[PBE0-D3(BJ)//ωB97X-D3(BJ)] gas-phase dissociative electron attachment e⁻ + Hf(EtCp)(NMe2)3 → Hf(EtCp)(NMe2)2⁻ + NMe2 (remark: not checked against measurements): thermochemical threshold energy at 0 K = 3.63 eV
[RPBE on r2SCAN geometries] Pt (No. 225), interstitial B atom at a coherent twin interface on the (111) plane (remark: not checked against measurements): segregation energy (on the lowest site in the fault, negative if bound) = -0.099 eV
[DFT-HSE06] Be-doped wurtzite Al0.67Sc0.33N with 18.8% cation substitution and compensating N vacancies on 6.25% of N sites, 0 GPa, Al23Sc16Be9N45 quasirandom supercell, single configuration: longitudinal sound speed along c at open circuit = 8.43 km/s
[r2SCAN+rVV10] vacancy-compensated Cr-doped Pca2₁ Hf0.5Zr0.5O2, Cr on 6.25% of cation sites and vacancies on 1.56% of O sites, at zero stress, one Hf15Zr15Cr2O63 SQS realization, spatially uniform switching, roles of polar and spacer layers exchanged (remark: not checked against measurements): energy of the reversed state relative to the start, with the dopants left in place = 21.1 meV per formula unit, spontaneous polarization (half the charge switched along c) = 46.8 μC/cm²
[LAK ΔSCF on r2SCAN geometries] amorphous oxide with a metal composition of In:Ga:Zn = 1:1:2, Zn atom (neighbours O at 1.90, 1.92, 2.02 and 2.15 Å; nearest metal Zn at 2.92 Å; 2.46 Å from the defect) at interstitial H (charge +1; as a hydroxyl; nearest metals Zn at 2.3 Å, Zn at 2.5 Å, Ga at 2.5 Å, In at 2.9 Å and Ga at 3.0 Å) (remark: not checked against measurements; a learned potential made the glass; without the cell's charged background, about 0.2 eV higher per unit of positive charge): core-level Zn 2p binding-energy shift (relative to its element's mean in the defect-free film) = 0.37 eV
[PBE0-D3(BJ)//ωB97X-D3(BJ)] gas-phase ligand exchange Pt(MeCp)(CH3)3 + Al(CH3)2Cl → Pt(MeCp)(CH3)2Cl + Al(CH3)3 (remark: not checked against measurements): transition-state enthalpy at 298 K (relative to the separated reactants, singlet path, step 1 of 2) = 47.0 kJ/mol
[LAK ΔSCF on r2SCAN geometries] amorphous Al2O3 between TiN(001) electrodes with 5.2 more O per nm², O atom (bonded to 4 Al at 1.79 to 2.16 Å; 3.9 Å into the amorphous Al2O3 from the electrode's outer plane) in a stack (remark: atoms' shifts narrowly missed their lab check; one small model of the interface; the stack has a lower, rebuilt form; the shift's zero is unsure by a few tenths of an eV): core-level O 1s binding-energy shift (relative to the mean line 3 to 5.5 Å from the metal in the amorphous Al2O3) = 1.01 eV
[PBEsol ΔSCF on r2SCAN+rVV10 geometries] pristine MgO(100), N atom (in C2H6N; bonded to 2 C, and to Mg of the surface) of the adsorbed product of the step SiMe3(NMe2) → SiMe3* + NMe2*, areal coverage of 0.71 per square nanometer (remark: not checked against measurements; the product may have lower forms): core-level N 1s binding-energy shift (relative to N bonded to 2 C and Si in gaseous SiMe3(NMe2)) = -3.20 eV
[r2SCAN+rVV10] atomic S adsorbed on amorphous Al2O3 with 7.2 OH per nm², coverage 0.90 per nm² (remark: not checked against measurements; one small patch, and a learned potential made the glass; the surface is metastable, as it has a lower form; at best metastable, as a reacted form is lower in r2SCAN+rVV10): adsorption energy (negative if bound) = -1.55 eV
[r2SCAN ΔSCF] wurtzite GaN (No. 186), vacancy-boron pair (V_{Ga}–B_{Ga}), charge -3, atom: N with 1 B at 1.50 Å and 2 Ga at 1.90 Å, 1.5 Å from the defect (remark: such values missed their lab check): core-level N 1s binding-energy shift (relative to the perfect crystal) = -2.22 eV, initial-state part of the N 1s shift (relative to the perfect crystal) = -2.40 eV, final-state (screening) part of the N 1s shift (relative to the perfect crystal) = 0.18 eV
[r2SCAN on HSE06 geometries] InGaZnO4 (No. 10), zinc-nitrogen pair (Zn_{Ga}–N_{O}), Ga and Zn ordered in rows, charge +3, spin 1/2, on the O site with 1 Ga and 3 In at a mean 2.15 Å, about C1 symmetry, nucleus: O with 1 N at 1.35 Å and 3 Zn at 2.07 to 2.19 Å, 1.35 Å from the atom with the most spin (remark: in a test radical the isotropic part was over 25% off the all-electron value): isotropic ¹⁷O hyperfine coupling a = -22.1 MHz, axial ¹⁷O hyperfine coupling b (A∥ = a + 2b) = -22.6 MHz
[DFT-PBEsol] Al (No. 225), compressive loading in the [111] direction, uniaxial stress state: true compressive stress (at 0.8% compressive strain) = 0.80 GPa, true compressive stress (at 2% compressive strain) = 2.04 GPa, true compressive stress (at 4% compressive strain) = 4.25 GPa, true compressive stress (at 6% compressive strain) = 6.69 GPa, true compressive stress (at 8% compressive strain) = 9.41 GPa, true compressive stress (at 10% compressive strain) = 11.8 GPa
[scalar-relativistic r2SCAN] an isolated pair of neutral Cl and Rh atoms, lowest electronic state found, spin-unrestricted: expectation value of S² (0.6 Å apart) = 0.00, expectation value of S² (0.7 Å apart) = 0.00, expectation value of S² (0.8 Å apart) = 0.00, expectation value of S² (0.9 Å apart) = 0.00, expectation value of S² (1 Å apart) = 2.01, expectation value of S² (1.1 Å apart) = 2.01
[r2SCAN+rVV10] Ca-Hf co-doped wurtzite AlN with 16.7% Ca and 16.7% Hf on the cation sites, (0001)-oriented film at +2% biaxial strain, single Al32Ca8Hf8N48 special quasirandom structure (remark: this method missed its lab check): electromechanical coupling kt² = 18.6 %
[B3LYP-D4/C-PCM with no outer waters] [Au(C2H7NO)(H2O)]⁺ in aqueous solution, linear, singlet, ligand bound by 1 amine N, protonated at alcohol O; ligand, in any protonation state: ethanolamine: highest harmonic wavenumber = 3799 cm-1
[ωB97M-V/C-PCM//B3LYP-D4] H3PO4 attack on a Hf(OH)3-OHf(OH)3 cluster representing HfO2 with Hf–O bond rupture in aqueous medium, 3 added explicit waters, c(etchant) = 1 mol/L, via initial addition of the new group to the metal (remark: this method missed its lab check; a lower path may exist; the metal has fewer neighbors than in many solids, so may react far more easily than its film; the metal may hold too few waters; ωB97M-V's barriers on metals are below measured ones; forms with a further bridge, which can be much lower, were left out): Gibbs energy barrier at 25 °C (largest rise from the reactants or any minimum reached first, even off the path) = 71.0 kJ/mol, log10 of the Eyring rate per bond in s⁻¹ (25 °C, 1 mol/L of etchant) = 0.4
[ωB97X-D3(BJ)] gaseous SiH3(CF3), name: (trifluoromethyl)silane: Hirshfeld charge on the Si atom = 0.32 e, Hirshfeld charge on each H atom = -0.05 e, Hirshfeld charge on the trifluoromethyl ligand = -0.16 e
[transition-state theory on HSE06-D3(BJ)//r2SCAN+rVV10] hydroxylated rutile SnO2(110), with 4.7 terminal OH and 4.7 bridging OH per nm², butanethiol adsorbed, 10 Pa gas pressure, 1.29 nm² cell (remark: not checked against measurements; sensitive to the slab's thickness): log10 of the equilibrium fractional coverage by the intact molecule, ignoring reactions (250 °C) = -6.9
[DFT-HSE06] zinc-blende ZnTe, lithium-on-zinc substitution (Li_{Zn}): distance from the Li atom to its nearest neighbour, Te (charge -1) = 2.61 Å, displacement of the Li atom from the lattice site (charge -1) = 0.07 Å
[DFT (LDA)] HfO2 (polar orthorhombic, No. 29) doped with Sc and Nb on 3.12% and 3.12% of the cation sites respectively, 0 GPa, Hf30ScNbO64 quasirandom supercell, single configuration (remark: not checked against measurements): mean optical permittivity = 5.23
[DFT-r2SCAN] O vacancy near the o-Hf0.5Zr0.5O2(100)/a-SiO2 interface, 5.7 Å into orthorhombic Hf0.5Zr0.5O2 from interface 2, site bonded to 2 Hf + 1 Zr (remark: one site in one model; a metastable level in HSE06; the same calculation in HSE06 missed its lab check): transition level above valence band of orthorhombic Hf0.5Zr0.5O2 (0/-1) = 4.20 eV, transition level above valence band of orthorhombic Hf0.5Zr0.5O2 (-1/-2) = 4.14 eV
[rev-vdW-DF2] CO adsorbed on the Si-terminated Mo5Si3(110) surface (remark: this method missed its lab check): adsorption energy (negative if bound) = -1.63 eV, formation energy (against CH4(g), H2O(g) and H2(g)) = 1.12 eV
[ωB97M-V/SMD//B3LYP-D4 with no outer waters] aqueous conversion of [Mn(SO4)(H2O)5] (octahedral, sextet, ligand bound by 1 sulfuryl O) to [Mn(SO4)(H2O)4] (octahedral, sextet, ligand bound by 2 sulfuryl O), balanced by liquid water; ligand, in any protonation state: sulfate (remark: not checked against measurements): standard Gibbs energy change at 25 °C = 7.6 kJ/mol
[RPBE//rev-vdW-DF2] CH3C(C)CH* dissociation into CH3CC* and CH* on Ru(10-11): activation barrier from the adsorbed reactant = 0.66 eV
[DD-r2SCAN] diamond (C), gallium substitutional (Ga_{C}), total magnetic moment 1 μB for q = 0 and 0 μB for q = -1 (remark: such values missed their lab check): emission width at 0 K (electron capture at charge 0) = 0.36 eV, emission width at 0 K (hole capture at charge -1) = 0.31 eV
[r2SCAN-D4//ωB97X-D3(BJ)] gas-phase dissociative electron attachment e⁻ + AlBr3(NCMe) → AlBr3⁻ + MeCN, NCMe: acetonitrile (remark: not checked against measurements): thermochemical threshold energy at 0 K = -0.42 eV
[DFT (LDA)] vacancy-compensated antipolar Pbca-ZrO2 (3.12 cation% Al, 3.12 cation% Sc, 1.56% of O sites vacant), 0 GPa, Zr30AlScO63 quasirandom supercell, single configuration (remark: not checked against measurements): calculated band gap (counting any defect levels) = 3.7 eV
[binary-encounter-Bethe (BEB) theory on Hartree-Fock orbitals with an ωB97M-V threshold] gaseous CuH2, name: copper dihydride (remark: not checked against measurements; its ionization threshold is unsure; Hartree-Fock's electronic state may differ from DFT's): peak total electron-impact ionization cross section = 4.01 Å², electron energy at the peak of the ionization cross section = 74 eV
[ωB97M-V//ωB97X-D3(BJ)] reactant complex of the gas-phase abstraction Ru(EtCp)(dmpd) + OH → Ru(CH3C(CH2)CHC(CH2)CH2)(EtCp) + H2O, doublet; dmpd: 2,4-dimethylpentadienyl (remark: not checked against measurements): enthalpy at 298 K relative to the separated reactants = -102.9 kJ/mol
[PBE0-D3(BJ)//ωB97X-D3(BJ)] the reactant complex of the gas-phase ligand exchange TaBr5 + AlH(CH3)2 → TaHBr4 + Al(CH3)2Br, singlet (remark: not checked against measurements): enthalpy at 298 K relative to the separated reactants = -73.6 kJ/mol
[DD-r2SCAN] alpha-quartz SiO2 (P3221), C on O's site, net spin 0 μB at charge +2 and 1 μB at charge +1 (remark: one charge is never the lowest (negative U)): mass-weighted displacement ΔQ between the charge states (+2/+1) = 1.68 amu^½ Å, largest displacement of an atom between the charge states (+2/+1) = 0.13 Å
[DFT-r2SCAN] NiSi2 (No. 225), interstitial nitrogen (N_{i}) (remark: not checked against measurements; the real crystal may never be dilute in its defects): formation energy relative to that of N's most stable site (extreme Ni-rich limit, where a native defect costs no energy) = 0.00 eV, formation energy relative to that of N's most stable site (extreme Si-rich limit, where a native defect costs no energy) = 1.19 eV, formation energy relative to that of N's most stable site (chemical potentials midway between their two extremes) = 0.44 eV